We ran a mean-field microkinetic model on RPBE//rev-vdW-DF2 (worse than guessing on published processes) on thermal (plasma-free) ALD of Ir on Ir(211), Ir(CH₂CHCH₂)(CO)₃ + NH₃ chemistry (doses: 10 Pa for 2 s then 100 Pa for 10 s, with 5 s purges) (remark: this model missed its lab check; every site acts as a step edge in the model; the precursor already loosens a ligand as it lands; the model has no sink for the precursor's carbon, so any that stays limits growth; self-limited growth; growth that counts as self-limited may still rise with the dose) and found that its net Ir growth per cycle (300 °C) is 7.3 atoms/nm² and its net Ir growth per cycle (400 °C) is 6.7 atoms/nm².